CCSD(T)//ωB97X-D3(BJ) run on MoHCl4 + H channel of gas-phase MoH2Cl4 dissociation (remark: not checked against measurements; some of this molecule's thresholds have a large triples correction; the neutral has a lower form) finished: dissociation energy at 0 K = 1.58 eV
ωB97M-V//ωB97X-D3(BJ) run on gas-phase dissociation IrCp(CO)(PH3) → IrCp(PH3) + CO (remark: not checked against measurements; far from the other functionals) finished: dissociation energy at 0 K = 2.88 eV
PBE0-D3(BJ)//ωB97X-D3(BJ) run on PH2 + H channel of gas-phase PH3 dissociation (remark: not checked against measurements) finished: dissociation energy at 0 K = 3.36 eV
r2SCAN-D4//ωB97X-D3(BJ) run on the gas-phase dissociation ZrCl4(NMe3) → ZrCl3(NMe3) + Cl (remark: not checked against measurements) finished: dissociation energy at 0 K = 4.73 eV
r2SCAN-D4//ωB97X-D3(BJ) run on gas-phase dissociation Mg(NEtMe)(OH) → Mg(OH) + NEtMe (remark: not checked against measurements) finished: dissociation energy at 0 K = 2.64 eV
ωB97M-V//ωB97X-D3(BJ) run on B(NH2) + F channel of gas-phase BF(NH2) dissociation (remark: not checked against measurements) finished: dissociation energy at 0 K = 5.45 eV
CCSD(T)//ωB97X-D3(BJ) run on FeCl2 + O channel of gas-phase FeOCl2 dissociation (remark: not checked against measurements; some of this molecule's thresholds have a large triples correction) finished: dissociation energy at 0 K = 2.42 eV
PBE0-D3(BJ)//ωB97X-D3(BJ) run on bond scission in a free BCl3(PH3) molecule to form BCl3 and PH3 (remark: not checked against measurements) finished: dissociation energy at 0 K = 0.34 eV
CCSD(T)//ωB97X-D3(BJ) run on the gas-phase dissociation OsCl → Os + Cl (remark: not checked against measurements; includes a large, rough spin-orbit shift) finished: dissociation energy at 0 K = 3.38 eV
ωB97M-V//ωB97X-D3(BJ) run on gas-phase dissociation B(O)Me → BMe + O (remark: not checked against measurements) finished: dissociation energy at 0 K = 9.23 eV
PBE0-D3(BJ)//ωB97X-D3(BJ) run on the gas-phase dissociation GeCl2(NH3) → GeCl2 + NH3 (remark: not checked against measurements) finished: dissociation energy at 0 K = 0.89 eV
ωB97M-V//ωB97X-D3(BJ) run on bond scission in a free Bi(OH)2 molecule to form Bi(OH) and OH (remark: not checked against measurements) finished: dissociation energy at 0 K = 2.73 eV
r2SCAN-D4//ωB97X-D3(BJ) run on B(NH3) + F channel of gas-phase BF(NH3) dissociation (remark: not checked against measurements) finished: dissociation energy at 0 K = 7.06 eV
ωB97M-V//ωB97X-D3(BJ) run on the gas-phase dissociation Ru(C4H6)(CO)2 → Ru(CO)2 + 1,3-C4H6, ligand: butadiene (remark: not checked against measurements) finished: dissociation energy at 0 K = 2.69 eV
B2GP-PLYP-D3(BJ)//ωB97X-D3(BJ) run on bond scission in a free NiO(OH) molecule to form NiO and OH (remark: not checked against measurements; spin-contaminated) finished: dissociation energy at 0 K = 3.78 eV
r2SCAN-D4//ωB97X-D3(BJ) run on W(OH) + Cl channel of gas-phase WCl(OH) dissociation (remark: not checked against measurements; a ground state's spin is unsure) finished: dissociation energy at 0 K = 4.86 eV
B2GP-PLYP-D3(BJ)//ωB97X-D3(BJ) run on gas-phase dissociation Hnacnac → CH3NHC(CH2)CHC(CH3)NCH3 + H, parent molecule: N,N'-dimethyl-2,4-pentanediimine (enamine) (remark: not checked against measurements; spin-contaminated) finished: dissociation energy at 0 K = 3.75 eV
r2SCAN-D4//ωB97X-D3(BJ) run on bond scission in a free GaH2(OH2) molecule to form GaH2 and H2O (remark: not checked against measurements) finished: dissociation energy at 0 K = 0.43 eV
ωB97M-V//ωB97X-D3(BJ) run on Mg(NCO) + Cl channel of gas-phase MgCl(NCO) dissociation (remark: not checked against measurements) finished: dissociation energy at 0 K = 4.84 eV
PBE0-D3(BJ)//ωB97X-D3(BJ) run on AlCl2(CO) + Cl channel of gas-phase AlCl3(CO) dissociation (remark: not checked against measurements) finished: dissociation energy at 0 K = 4.82 eV
r2SCAN-D4//ωB97X-D3(BJ) run on the gas-phase dissociation SiMe3(SH) → SiMe2(SH) + CH3 (remark: not checked against measurements) finished: dissociation energy at 0 K = 3.54 eV
B2GP-PLYP-D3(BJ)//ωB97X-D3(BJ) run on gas-phase dissociation SiMe3(NHMe) → SiMe3 + NHMe (remark: not checked against measurements) finished: dissociation energy at 0 K = 4.31 eV
r2SCAN-D4//ωB97X-D3(BJ) run on gas-phase dissociation SiH3(iPr-amd) → SiH3 + iPr-amd, iPr-amd: N,N'-diisopropylacetamidinato (remark: not checked against measurements) finished: dissociation energy at 0 K = 3.53 eV
ωB97M-V//ωB97X-D3(BJ) run on gas-phase dissociation SiMe(NEt2) → SiMe + NEt2 (remark: not checked against measurements) finished: dissociation energy at 0 K = 4.01 eV